DFT results

formula & system & theory & remark & Bader charge of the reacting Al atom at the transition state [e] & Bader charge of the reacting N atom at the transition state [e] & Bader charge of the reacting I atom at the transition state [e] & Bader charge of the reacting H atom at the transition state [e] \\
\hline
AlN(10-10) with each surface Al terminated by one F and each surface N by one H & etch step *NH + HI(g) → I (on 1 Al) + *NH-H (HI splitting its H-I bond), A$_{cell}$ = 0.93 nm² & r²SCAN+rVV10 & charges from the smooth valence density & 2.42 & -1.91 & -0.52 & 0.34 \\